Calculated properties

first intermediate in the aqueous cleavage of the Si-O bond of Si(OH)3-OSiH3 (a cluster model of SiO2) by water (helped by H3PO4), 3 further explicit waters, etchant at 1 mol/L, associative path; at this point: adduct
functional: ωB97M-V/SMD//B3LYP-D4
Si–O(leaving group) Wiberg bond index: 0.59
IAO partial charge of the central Si: 1.88 e
IAO partial charge of the leaving oxygen atom: -1.01 e

gallium zinc oxide (amorphous, 5 Ga per 1 Zn), O atom (bonded to 3 Ga at 1.82 to 2.22 Å), defect-free, quenched sample 1
functional: LAK on r2SCAN geometries
remark: such values missed their lab check; a learned potential made the glass
¹⁷O quadrupole coupling constant (C_Q): 4.99 MHz

elemental ruthenium (space group P6_3/mmc), cleavage fracture along a (0001) sheet of O_i defects, 3.95 O per nm² or 1 per 4 primitive cells of the plane, neutral cell, cut between atomic planes 2.13 Å apart, with O in the crystal before cleaving
functional: DFT (r2SCAN)
O Bader charge: -0.98 e
shortest O-Ru interatomic distance: 1.898 Å
expansion perpendicular to the sheet: 0.30 Å

gas-phase dissociative ionization e⁻ + GaMe2(NHtBu) → GaMe(NHtBu)⁺ + CH3 + 2 e⁻
functional: B2GP-PLYP-D3(BJ)//ωB97X-D3(BJ)
remark: not checked against measurements
reaction threshold energy from thermochemistry at 0 K: 8.99 eV

clean Si(001)-2×1, band of the antisymmetric Si-H stretch of SiH3 bonded to Si (2 modes per cell) at the reacting site after the step SiH4(g) → SiH3* + H* (at the two atoms of one dimer (bare Si and bare Si)), 2.4 nm² cell
functional: DFT-PBEsol
remark: not checked against measurements; the product may have lower forms
IR band intensity per simulation cell (electric field along the surface normal): 10 km/mol

BPSG (Si28B6P4O75 model, Si:B:P = 14:3:2), reaction P=O + NH3 → P(NH2)-OH of one molecule with one P=O bond, at one 1.45 Å bond picked as typical, with the attacked P bonded to O at 1.45, O at 1.57, O at 1.57 and O at 1.60 Å, and the double bond's O to 1 P
functional: transition-state theory on r2SCAN+rVV10
remark: not checked against measurements; the glass is a bond-switching model; other bonds change too; includes the molecule's move from another atom, where it may react more easily; no tunnelling or back reaction
lg A at 25 °C (prefactor A in s⁻¹, incl. ZPVE contribution): 15.3
lg k at 400 °C (rate constant k in s⁻¹, reactant molecule already beside the bond): 5.3
lg A at 400 °C (prefactor A in s⁻¹, incl. ZPVE contribution): 14.1
lg k at 900 °C (rate constant k in s⁻¹, reactant molecule already beside the bond): 8.7
lg A at 900 °C (prefactor A in s⁻¹, incl. ZPVE contribution): 13.8

an O vacancy near the interface of amorphous HfO2 on amorphous In3GaZn2O8, 1.4 Å into the amorphous HfO2 from interface 2, total charge +2, reaction: H in the O vacancy + H on a nearby anion → the vacancy + H2
functional: HISS + transition-state theory with a kT/h prefactor
remark: one path at one site in one model; the H2 is bound to the site; an end point may not be fully relaxed; may include a change elsewhere in the stack; the path dips below its start; not checked against measurements
lg(kf/s⁻¹), ZPE-corrected, at 125 °C: -4.4
lg(kf/s⁻¹), ZPE-corrected, at 400 °C: 2.9

IGZO (space group R3m), substitutional aluminum impurity at the zinc site
functional: DFT (r2SCAN)
net atomic charge of Al from Bader analysis, defect charge state +1: 2.57 e